Crystal	Functional	Remark	Result
ZrBr3 adsorbed on the ZrAl3(110) surface, D0₂₃ structure, Al-terminated	rev-vdW-DF2	-	ΔE_ZPE upon adsorption 0.02 eV; Bader charge on the adsorbate (net) -0.71 e; work function shift on adsorption at 1 adsorbate per 1.47 nm² 0.17 eV; highest adsorbate normal-mode frequency (harmonic approximation) 239 cm^-1
Al(C2H5)2F on Al/Ru-terminated RuAl(110)	rev-vdW-DF2	-	ΔE_ZPE upon adsorption -0.01 eV; Bader charge on the adsorbate (net) 0.06 e; work function shift on adsorption at 1 adsorbate per 1.01 nm² -0.40 eV; highest adsorbate normal-mode frequency (harmonic approximation) 3003 cm^-1
CH4 on η2-CuAl(001), Al/Cu termination, axes chosen so that b < c < a	rev-vdW-DF2	-	ΔE_ZPE upon adsorption 0.02 eV; Bader charge on the adsorbate (net) -0.03 e; work function shift on adsorption at 1 adsorbate per 1.23 nm² -0.05 eV; highest adsorbate normal-mode frequency (harmonic approximation) 3057 cm^-1
Al(C2H5)2Cl on the θ-CuAl2(101) surface terminated by Al and Cu	rev-vdW-DF2	-	ΔE_ZPE upon adsorption -0.01 eV; Bader charge on the adsorbate (net) -0.25 e; work function shift on adsorption at 1 adsorbate per 1.41 nm² -0.02 eV; highest adsorbate normal-mode frequency (harmonic approximation) 2973 cm^-1
adsorbed Al(CH3CH(CH2)CH3)Cl2 on the Al-terminated (10-11) facet of Ni2Al3	rev-vdW-DF2	-	ΔE_ZPE upon adsorption 0 eV; Bader charge on the adsorbate (net) -1.28 e; work function shift on adsorption at 1 adsorbate per 1.21 nm² 0.16 eV; highest adsorbate normal-mode frequency (harmonic approximation) 3000 cm^-1
SiH3N(C(CH3)(NCH3))(CH3) adsorbate on Co–Si-terminated CoSi2(110)	rev-vdW-DF2	some starts fell apart, so it may be short-lived	ΔE_ZPE upon adsorption 0.06 eV; Bader charge on the adsorbate (net) -0.14 e; work function shift on adsorption at 1 adsorbate per 1.21 nm² -1.60 eV; highest adsorbate normal-mode frequency (harmonic approximation) 3081 cm^-1
H2* on Al-terminated NiAl(100)	rev-vdW-DF2	-	ΔE_ZPE upon adsorption 0.02 eV; Bader charge on the adsorbate (net) -0.02 e; work function shift on adsorption at 1 adsorbate per 1.0 nm² -0.01 eV; highest adsorbate normal-mode frequency (harmonic approximation) 4274 cm^-1
CHCCHCO_ads on rhodium (100)	rev-vdW-DF2	-	ΔE_ZPE upon adsorption 0.02 eV; Bader charge on the adsorbate (net) -0.60 e; work function shift on adsorption at 1 adsorbate per 1.16 nm² -0.06 eV; highest adsorbate normal-mode frequency (harmonic approximation) 3007 cm^-1
PF3 adsorbed on Ni/Si-terminated NiSi(010) (axes b < a < c)	rev-vdW-DF2	-	ΔE_ZPE upon adsorption 0.05 eV; Bader charge on the adsorbate (net) -0.07 e; work function shift on adsorption at 1 adsorbate per 1.16 nm² 0.12 eV; highest adsorbate normal-mode frequency (harmonic approximation) 816 cm^-1
MoO2Br adsorbed on tetragonal MoSi2(110) with mixed Mo/Si termination	rev-vdW-DF2	-	ΔE_ZPE upon adsorption 0.02 eV; Bader charge on the adsorbate (net) -1.20 e; work function shift on adsorption at 1 adsorbate per 1.25 nm² 0.38 eV; highest adsorbate normal-mode frequency (harmonic approximation) 691 cm^-1